Q: What does PET-OMAD-S (machine-learned potential) give for Zr2V2Ge3 (space group C2/m)?
A: The minimum optical phonon frequency ω_min at the Γ point (imaginary modes negative) is 90.66 cm^-1.

Task: estimate the PET-OMat-S (machine-learned potential) result for RbErS2 (space group P6_3/mmc).
Answer: minimum optical phonon frequency ω_min at the Γ point (imaginary modes negative) 34.95 cm^-1

Q: What does GGA-PBEsol give for Ba3PbO5 (space group P-43m)?
A: The minimum optical phonon frequency ω_min at the Γ point (imaginary modes negative) is 38.61 cm^-1.

Q: What does GGA-PBEsol give for Cu4PdSn (space group C2)?
A: The minimum optical phonon frequency ω_min at the Γ point (imaginary modes negative) is 84.30 cm^-1.

Q: What does GGA-PBEsol give for Ti2ZrRuN4 (space group P-6m2)?
A: The minimum optical phonon frequency ω_min at the Γ point (imaginary modes negative) is -215.2 cm^-1.

Task: estimate the MACE-MPA-0 (machine-learned potential) result for Co4Ni3 (space group I4/mmm).
Answer: minimum optical phonon frequency ω_min at the Γ point (imaginary modes negative) 98.28 cm^-1

Q: What does HSE06+D3 give for C2H6Zn (space group P21/c) (at 8 GPa)?
A: The minimum optical phonon frequency ω_min at the Γ point (imaginary modes negative) is 75.43 cm^-1.

Task: estimate the SevenNet-0 (machine-learned potential) result for ordered Ti0.75Hf0.25Mn (space group Fmmm).
Answer: minimum optical phonon frequency ω_min at the Γ point (imaginary modes negative) 65.91 cm^-1